Simulation summary

[r²SCAN] ordered Ba0.0625Sr0.9375 (P4/mmm), point defect Vac(Sr)[0] (site 1 of 7), cell size N_atoms = 32: average nearest-neighbor outward relaxation at the defect site = -0.034 Å, largest atomic shift in the host crystal = 0.071 Å
[PBEsol] BaFe2Al9 (P6/mmm), point defect Vac(Al)[0] (2-fold site), cell size N_atoms = 24: average nearest-neighbor outward relaxation at the defect site = -0.090 Å, largest atomic shift in the host crystal = 0.090 Å
[r²SCAN] Mg2ScSn (P4/mmm), point defect Vac(Sn)[0], cell size N_atoms = 32: average nearest-neighbor outward relaxation at the defect site = -0.004 Å, largest atomic shift in the host crystal = 0.060 Å
[r²SCAN] TlAsTe2 (R3m), point defect Vac(Te)[0] (site 2 of 2), cell size N_atoms = 28: average nearest-neighbor outward relaxation at the defect site = 0.252 Å, largest atomic shift in the host crystal = 0.313 Å
[r²SCAN] FeNi7 (P4/mmm), neutral Fe vacancy, 32-atom cell: average nearest-neighbor outward relaxation at the defect site = -0.028 Å, largest atomic shift in the host crystal = 0.041 Å
[r²SCAN] Sc2BiTe (R3m), point defect Vac(Te)[0], cell size N_atoms = 28: average nearest-neighbor outward relaxation at the defect site = 0.141 Å, largest atomic shift in the host crystal = 0.387 Å
[r²SCAN] K4ThO4 (C2/m), neutral Th-on-K antisite (4-fold site), 27-atom cell: average nearest-neighbor outward relaxation at the defect site = -0.384 Å, largest atomic shift in the host crystal = 0.589 Å
[r²SCAN] LaNiAl4Ge2 (R-3m), point defect Vac(Ge)[0], cell size N_atoms = 32: average nearest-neighbor outward relaxation at the defect site = 0.001 Å, largest atomic shift in the host crystal = 0.069 Å
[r²SCAN] BaMg4Ge2Si (P4/mmm), point defect Vac(Ge)[0], cell size N_atoms = 32: average nearest-neighbor outward relaxation at the defect site = 0.003 Å, largest atomic shift in the host crystal = 0.075 Å
[r²SCAN] CaPd3S4 (Pm-3n), point defect Vac(Pd)[0], cell size N_atoms = 32: average nearest-neighbor outward relaxation at the defect site = 0.024 Å, largest atomic shift in the host crystal = 0.059 Å
[r²SCAN] ZrTi6Sn4 (R-3m), point defect Vac(Sn)[0] (10-fold site), cell size N_atoms = 33: average nearest-neighbor outward relaxation at the defect site = -0.079 Å, largest atomic shift in the host crystal = 0.385 Å
[r²SCAN] Mg3Pd4Al2 (P-3m1), point defect Mg(Al)[0], cell size N_atoms = 36: average nearest-neighbor outward relaxation at the defect site = 0.066 Å, largest atomic shift in the host crystal = 0.074 Å
[r²SCAN] Y6Rh5Pd (Cmmm), point defect Vac(Y)[0] (next to 2 Pd and 6 Rh), cell size N_atoms = 36: average nearest-neighbor outward relaxation at the defect site = 0.172 Å, largest atomic shift in the host crystal = 0.416 Å
[r²SCAN] Ba8Pt2Pd3 (C2/m), point defect Vac(Pd)[0] (site 1 of 2), cell size N_atoms = 26: average nearest-neighbor outward relaxation at the defect site = 0.119 Å, largest atomic shift in the host crystal = 0.130 Å
[r²SCAN] K2N2O5 (P1), point defect Vac(K)[0] (6-fold site), cell size N_atoms = 54: average nearest-neighbor outward relaxation at the defect site = 0.245 Å, largest atomic shift in the host crystal = 0.747 Å
[r²SCAN] Ge7C (Imm2), point defect C(Ge)[0] (site 2 of 7), cell size N_atoms = 32: average nearest-neighbor outward relaxation at the defect site = -0.287 Å, largest atomic shift in the host crystal = 0.355 Å